Calculated properties

According to r2SCAN+U, GaVF6 [R-3] has a K$_{0}$ of 37 GPa.
According to r2SCAN+rVV10, Sb$_{3}$Se$_{4}$ [C2/m, No. 12] has a K$_{0}$ of 31 GPa.
According to r²SCAN, Mg$_{2}$Ge$_{2}$SbP$_{3}$ [C2, No. 5] has a K$_{0}$ of 62 GPa.
According to r²SCAN, Tb5Zn2Sb [I4/mcm] has a K$_{0}$ of 60 GPa.
According to r²SCAN, HfNb3C4 [Cmmm] has a K$_{0}$ of 296 GPa.
According to r2SCAN+U, Zn$_{4}$V$_{2}$O$_{9}$ (zinc vanadium oxide) [P2$_{1}$, No. 4] has a K$_{0}$ of 111 GPa.
According to r²SCAN, the Ta-Ni-In compound TaNi$_{6}$In [P4/mmm, No. 123] has a K$_{0}$ of 204 GPa.
At the r2SCAN+rVV10 level, HfTeO$_{5}$ [C2/c, No. 15] shows a K$_{0}$ of 215 GPa.
According to r2SCAN+U, AlVO$_{3}$ (aluminum vanadium oxide) [R-3, No. 148] has a K$_{0}$ of 239 GPa.
According to r²SCAN, TlY$_{5}$Te$_{4}$ (thallium yttrium telluride) [I4/m, No. 87] has a K$_{0}$ of 61 GPa.
According to r²SCAN, Hf$_{4}$GaGe (hafnium gallium germanide) [I422, No. 97] has a K$_{0}$ of 134 GPa.
According to r2SCAN+rVV10, Ag$_{2}$HgSe$_{2}$ (silver mercury selenide) [P2$_{1}$/c, No. 14] has a K$_{0}$ of 61 GPa.
At the r2SCAN+rVV10 level, Li4Ba3Bi4 [Immm] shows a K$_{0}$ of 31 GPa.
At the r²SCAN level, ScNbGe (scandium niobium germanide) [I4/mmm, No. 139] shows a K$_{0}$ of 119 GPa.
At the r²SCAN level, the Mn-Ni compound MnNi$_{7}$ [Fm-3m, No. 225] shows a K$_{0}$ of 205 GPa.
According to r²SCAN, Y$_{4}$TiN$_{5}$ (yttrium titanium nitride) [I4/mmm, No. 139] has a K$_{0}$ of 176 GPa.
According to r2SCAN+rVV10, TlLa$_{4}$Te$_{3}$ (thallium lanthanum telluride) [Pm-3m, No. 221] has a K$_{0}$ of 58 GPa.
According to r2SCAN+rVV10, Tl3AgTe2 [P21/c] has a K$_{0}$ of 30 GPa.
At the r²SCAN level, the Gd-Co-Ga compound Gd$_{4}$Co$_{3}$Ga$_{16}$ [P4/mmm, No. 123] shows a K$_{0}$ of 95 GPa.
At the r²SCAN level, LaNiGe$_{2}$ (lanthanum nickel germanide) [Cmcm, No. 63] shows a K$_{0}$ of 101 GPa.
According to r²SCAN, Sc2Pt [Pnma] has a K$_{0}$ of 97 GPa.
According to r2SCAN+rVV10, In$_{4}$SnSe$_{8}$ (indium tin selenide) [R3m, No. 160] has a K$_{0}$ of 48 GPa.
According to r²SCAN, La2Zr2O5Se2 [I4/mmm] has a K$_{0}$ of 112 GPa.
According to r2SCAN+U, Na$_{4}$Ni$_{5}$O$_{10}$ (sodium nickel oxide) [P-1, No. 2] has a K$_{0}$ of 122 GPa.
At the r2SCAN+U level, cadmium cobaltite spinel shows a K$_{0}$ of 209 GPa.
According to r²SCAN, clathrate-I Na$_{4}$Si$_{23}$ has a K$_{0}$ of 84 GPa.
According to r2SCAN+U, Y2V2O7 [P-1] has a K$_{0}$ of 114 GPa.
At the r²SCAN level, the V-Mo-Mn compound V$_{6}$MoMn [P4/mmm, No. 123] shows a K$_{0}$ of 147 GPa.
According to r²SCAN, the Lu-Pt-Sn compound LuPtSn [P-62m, No. 189] has a K$_{0}$ of 126 GPa.
According to r2SCAN+U, Ag2ZnMnO4 [P2/m] has a K$_{0}$ of 147 GPa.
According to r²SCAN, Ni$_{3}$Si$_{4}$ (nickel silicide) [R-3m, No. 166] has a K$_{0}$ of 175 GPa.
At the r²SCAN level, the Mg-Ta-Os compound MgTaOs$_{2}$ [Fm-3m, No. 225] shows a K$_{0}$ of 245 GPa.